Computed values

formula, case, theory, remark, (0/2+) CTL below the CBM [eV], "CTL (+2/0) depth from the CBM, including any downhill hop at each charge [eV]"
O vacancy trapping two H in amorphous InGaZnO4 prepared by cooling at 3 K/ps, site-averaged, DFT-r2SCAN, a learned potential made the glass; not checked against measurements; the RPA puts such levels lower in energy, -0.72, -0.67